First-principles data

With PET-OMAD-S (machine-learned potential), we obtain for cubic As4Mg3Sb2 (space group P-43m) an atomic volume of 27.6 Å³ per atom. With PET-OMAD-S (machine-learned potential), we obtain for trigonal As2BaPt2Sr (space group P-3m1) ((3+3) SL) an atomic volume of 24.3 Å³ per atom. With revTPSS, we obtain for LiSbSe2 (space group Pmmn) an atomic volume of 22.8 Å³ per atom. Calculations on cubic AlGaNb6 (space group Pm-3) ((1+1) SL) with PET-MAD-S 1.6 (machine-learned potential) yield an atomic volume of 17.4 Å³ per atom. Calculations on InGaAl2N4 (space group P3m1) (1 + 1 superlattice) with GGA-PBEsol yield an atomic volume of 11.9 Å³ per atom. With SevenNet-l3i5 (machine-learned potential), we obtain for Rb2KAuO (space group P4/mmm) an atomic volume of 33.5 Å³ per atom. With GGA-PBEsol, we obtain for tetragonal AuPtY2Zn2 (space group P4mm) ((1+1) SL) an atomic volume of 19.1 Å³ per atom. Calculations on TiMoS4 (space group P-6m2) with GFN1-xTB (tight binding) (remark: doubtful: it relaxed to a cell whose proportions differ from the given one's by over 8%) yield an atomic volume of 17.6 Å³ per atom. With GGA-PBE, we obtain for monoclinic CdHgTe2 (space group P2) ((2+2) SL) an atomic volume of 32.8 Å³ per atom. With MACE-MPA-0 (machine-learned potential), we obtain for orthorhombic AsGa2In2P2Sb (space group Pmm2) ((3+3) SL) an atomic volume of 26.5 Å³ per atom. With LDA, we obtain for trigonal SSeZn2 (space group P3m1) ((4+4) SL) an atomic volume of 20.2 Å³ per atom. Calculations on MnCo2Ni (space group P3m1) with GGA-PBEsol yield an atomic volume of 10.2 Å³ per atom.